According to r2SCAN, Mn3FeAsP3 (No. 6) has a shear elastic modulus of 99.3 GPa, a Young's modulus of 220 GPa, a Poisson's ratio σ of 0.11, a crystallographic density D_x of 6.26 g cm⁻³, a bulk modulus of 91.0 GPa and a universal anisotropy factor A_U of 0.39.